At the PBEsol on r2SCAN geometries level, vacancy-assisted W migration in hexagonal MoC [P6̄m2] (on Mo's site, paired with a vacancy of Mo) (remark: not checked against measurements) shows a solute-vacancy binding energy (positive if they attract) of 0.01 eV.
According to r2SCAN meta-GGA, vacancy-assisted Zn migration in hexagonal WC [P6̄m2] (on W's site, paired with a vacancy of W) (remark: not checked against measurements) has a solute-vacancy binding energy (positive if they attract) of 0.62 eV.